| Compound | Space group | Functional | Result |
|---|---|---|---|
| LaSc$_2$Ni$_9$ | #166 | DFT (r2SCAN) | average La Bader charge 1.35 e; average Sc Bader charge 1.54 e; average Ni Bader charge -0.49 e |
| Ir3Ga | I4/mmm | DFT (r2SCAN) | ⟨V$_{Bader}$⟩(Ir) 15.6 Å³; ⟨V$_{Bader}$⟩(Ga) 9.7 Å³ |
| Sc$_3$AuIn$_2$ | #123 | DFT (r2SCAN) | volume per atom 21.4 Å³/atom |
| Co$_2$PtSb$_6$ | #162 | DFT (r2SCAN) | antimony 5p occupation number per atom 3.3; antimony 5p band centre (filled states only, Fermi level at zero) -3.10 eV |
| KHg2RuBr8 | P-1 | hybrid DFT (HSE06) | computed bandgap energy 1.78 eV |
| Nb4CN | C2/m | DFT (r2SCAN) | CIELAB lightness L* 77; CIELAB a* -1; b* value 0.00; C* 1 |
| SrPb2UO8 | Cmmm | DFT (r2SCAN) | energy offset between the first and second valence bands 0.01 eV |
| La$_6$SbAs$_2$P$_3$ | #12 | r2SCAN+rVV10 | elastic constant C$_{11}$ 157 GPa; elastic constant C$_{12}$ 27.3 GPa; elastic constant C$_{13}$ 30.3 GPa; elastic constant C$_{22}$ 125 GPa; elastic constant C$_{23}$ 61.1 GPa; elastic constant C$_{33}$ 123 GPa |
| Hf2Ta2Ru | I4/mmm | DFT (r2SCAN) | elastic constant C$_{11}$ 266 GPa; elastic constant C$_{12}$ 112 GPa; elastic constant C$_{13}$ 131 GPa; elastic constant C$_{33}$ 256 GPa; elastic constant C$_{44}$ 75.3 GPa; elastic constant C$_{66}$ 69.3 GPa |
| Mn2O(PO4) | Pnma | r2SCAN+U | volume per atom 11.8 Å³/atom |
| KCO | #139 | DFT (r2SCAN) | average K Bader charge 0.85 e; average C Bader charge 0.46 e; average O Bader charge -1.32 e |
| Pr2Zn17 | R-3m | DFT (r2SCAN) | electronic density of states at the Fermi level N(E$_F$) 0.20 per eV per atom |
| Cr2FePd8 | C2/m | DFT (r2SCAN) | unscreened plasma frequency 2.40 eV; root mean square (RMS) electron velocity on the Fermi surface 2.05 ×10⁵ m/s; ρ$_{0λ}$ product 20.1 ×10⁻¹⁶ Ω m²; min. plasma freq. 2.24 eV; highest plasma frequency ω$_p$ in any direction 2.65 eV; best-axis ρλ 18.2 ×10⁻¹⁶ Ω m² |
| Ca$_3$Al$_2$Sb$_4$ | #15 | r2SCAN+rVV10 | aluminum 3p occupation number per atom 2.0; antimony 5s occupation number per atom 1.6; occupied Sb 5s band center relative to the valence band maximum -9.45 eV; antimony 5p occupation number per atom 4.3; occupied Sb 5p band center relative to the valence band maximum -2.50 eV |
| BaLa$_3$Mn$_4$O$_{12}$ | #229 | r2SCAN+U | average Ba Bader charge 1.56 e; average La Bader charge 2.18 e; average Mn Bader charge 1.85 e; average O Bader charge -1.29 e |
| Pr$_6$RuBr$_{10}$ | #2 | r2SCAN+rVV10 | praseodymium 5d occupation number per atom 1.9; occupied Pr 5d band center relative to the valence band maximum -3.14 eV; ruthenium 4d occupation number per atom 7.3; occupied Ru 4d band center relative to the valence band maximum -2.18 eV; bromine 4p occupation number per atom 5.4; occupied Br 4p band center relative to the valence band maximum -4.82 eV |
| NH$_4$FeBP$_2$O$_8$(OH) | #14 | r2SCAN+U | computed bandgap energy 3.04 eV |
| LiAgCuF$_6$ | #15 | DFT (r2SCAN) | magnetization M 0.00 μ_B/atom |
| BaPt$_6$Al$_{12}$ | #166 | DFT (r2SCAN) | Ba 5d contribution to N(E$_F$) in states per eV per Ba atom 0.24; Pt 5d contribution to N(E$_F$) in states per eV per Pt atom 0.089; Al 3p contribution to N(E$_F$) in states per eV per Al atom 0.15 |
| C$_{15}$H$_{14}$Br$_2$N$_2$O$_3$ | #2 | r2SCAN+rVV10 | ⟨V$_{Bader}$⟩(C) 9.9 Å³; ⟨V$_{Bader}$⟩(H) 5.7 Å³; ⟨V$_{Bader}$⟩(O) 16.4 Å³; ⟨V$_{Bader}$⟩(N) 12.1 Å³; ⟨V$_{Bader}$⟩(Br) 34.8 Å³ |
| LaRhCuP$_2$ | #119 | DFT (r2SCAN) | electric field gradient V$_{zz}$ at La -1.54 ×10²¹ V/m²; electric field gradient asymmetry η at the lanthanum nucleus 0.00; magnitude of the La quadrupole coupling constant 7.66 MHz; highest nuclear quadrupole resonance frequency of lanthanum 1.64 MHz; electric field gradient V$_{zz}$ at Rh 1.34 ×10²¹ V/m²; electric field gradient asymmetry η at the rhodium nucleus 0.00 |
| C12H14N4S2 | P-1 | r2SCAN+rVV10 | nearest-neighbour C–H distance 1.08 Å; nearest-neighbour C–N distance 1.33 Å; nearest-neighbour C–S distance 1.75 Å |
| RbSrZnCl$_5$ | #15 | r2SCAN+rVV10 | volume per atom 31.3 Å³/atom |
| lanthanum diarsenide | #14 | r2SCAN+rVV10 | elastic constant C$_{44}$ 42.1 GPa; elastic constant C$_{55}$ 50.2 GPa; elastic constant C$_{66}$ 49.5 GPa; elastic constant C$_{15}$ -3.6 GPa; elastic constant C$_{25}$ -8.7 GPa; elastic constant C$_{35}$ 11.6 GPa |